r²SCAN+rVV10 run on F/O/Mo(110) (14.3 F nm⁻² adsorbed after ½ ML O in threefold hollows with 2×1 order), removal of one surface atom as MoF(g), A = 1.12 nm² per surface cell (remark: not checked against measurements; a rebuilt layer, which a real surface needn't reach; an upper bound) finished: removal energy (at the easiest site found, with any ligands taken from the surface) = 5.66 eV
HSE06//r²SCAN+rVV10 run on surface obtained by adsorbing 7.7 HF per nm² on bare a-InGaZnO4, removal of one surface atom as ZnF2(g), A = 1.16 nm² per surface cell (remark: not checked against measurements; a rebuilt layer, which a real surface needn't reach; an upper bound; one patch of a glass that a learned potential made) finished: removal energy (at the easiest site found, with any ligands taken from the surface) = 3.11 eV
r²SCAN+rVV10 run on MgO(111) pre-fluorinated to 13.1 bridging F/nm², with 6.6 O/nm² subsequently replaced at 2 F per O, removal of one surface atom as MgF2(g), A = 0.92 nm² per surface cell (remark: not checked against measurements; a rebuilt layer, which a real surface needn't reach; an upper bound) finished: removal energy (at the easiest site found, with any ligands taken from the surface) = 4.81 eV
rev-vdW-DF2//r²SCAN+rVV10 run on Cl-covered GaAs(110) at a coverage of 3.0 Cl atoms/nm², starting from the clean surface, removal of one surface atom as GaCl3(g), A = 1.35 nm² per surface cell (remark: not checked against measurements; a rebuilt layer, which a real surface needn't reach; an upper bound) finished: removal energy (at the easiest site found, with any ligands taken from the surface) = 3.72 eV